Calculated properties

DFT-PBEsol run on tetragonal La2Sb (space group I4/mmm), neutral hydrogen at an interstitial site (H_i), Sb-rich case, periodic cell with 30 atoms finished: defect formation energy = -0.9 eV
DFT-PBEsol run on face-centered cubic Pt, neutral lattice vacancy (V_Pt), vs. pure elements, 27 atoms/cell finished: defect formation energy = 0.8 eV; vs measured: Pt (fcc, Fm-3m): vacancy formation energy = 1.32 eV
SevenNet-l3i5 (machine-learned potential) run on monoclinic ordered In0.8Al0.2As0.2P0.8 (space group Cm), neutral antisite aluminum on the phosphorus sublattice (Al_P) (site 1 of 4), vs. pure elements, 30 atoms/cell finished: defect formation energy = 2.3 eV
DFT-PBE run on orthorhombic ordered CuIn0.5Al0.5O2 (space group Pnnm), neutral indium vacancy (V_In), vs. pure elements, 32 atoms/cell finished: defect formation energy = 5.1 eV
DFT-PBEsol run on monoclinic LiYAgP2 (space group P2/m), neutral nitrogen at an interstitial site (N_i), vs. pure elements, 30 atoms/cell finished: defect formation energy = 0.9 eV
DFT-r2SCAN run on rhombohedral Ti4C3N (space group R-3m), neutral antisite nitrogen on the carbon sublattice (N_C) (site 2 of 2), vs. pure elements, 32 atoms/cell (remark: doubtful: it includes the strain energy of another functional's geometry) finished: defect formation energy = -2.0 eV
DFT-r2SCAN run on NiTi (space group P21/m), neutral B interstitial, under -1.5% of biaxial strain in the (010) plane, 24-atom cell, Ti-rich (remark: doubtful: it includes the strain energy of another functional's geometry) finished: defect formation energy = -0.2 eV
DFT-PBEsol run on rhombohedral YScAl2N4 (space group R-3m), neutral antisite yttrium on the aluminum sublattice (Y_Al), vs. pure elements, 32 atoms/cell finished: defect formation energy = 0.4 eV
DFT-PBEsol run on CoSbS (space group P213), neutral S vacancy, 24-atom cell, from the pure elements finished: defect formation energy = 3.2 eV
DFT-PBEsol run on rhombohedral ordered CdS0.5Se0.5 (space group R3m), neutral sulfur vacancy (V_S) (site 1 of 2), vs. pure elements, 32 atoms/cell finished: defect formation energy = 2.7 eV
DFT-PBE run on rhombohedral InGaO3 (space group R32), neutral hydrogen at an interstitial site (H_i), vs. pure elements, 40 atoms/cell finished: defect formation energy = 1.0 eV
PBE+D3 run on trigonal SrMg2Bi2 (space group P-3m1), neutral magnesium vacancy (V_Mg), vs. pure elements, 30 atoms/cell (remark: doubtful: it includes the strain energy of another functional's geometry) finished: defect formation energy = 2.0 eV
DFT-PBE run on tetragonal CuHf2Sb3 (space group P-4m2), neutral antimony vacancy (V_Sb) (8-fold site), vs. pure elements, 24 atoms/cell finished: defect formation energy = 3.0 eV
r²SCAN+rVV10 run on gamma-GaSe (space group R3m), neutral gallium vacancy (V_Ga) (site 1 of 2), (0001) biaxial strain ε = +2%, 28-atom cell, Se-rich limit (remark: doubtful: it includes the strain energy of another functional's geometry) finished: defect formation energy = 1.5 eV
r²SCAN+D3(BJ) run on BiSb3Te6 (space group P1), neutral Te vacancy (site 5 of 6), 30-atom cell, from the pure elements finished: defect formation energy = 1.6 eV
DFT-r2SCAN run on trigonal ordered In0.375Ga0.25Al0.375N (space group P3m1), neutral antisite aluminum on the gallium sublattice (Al_Ga) (site 2 of 2), vs. pure elements, 48 atoms/cell finished: defect formation energy = -1.9 eV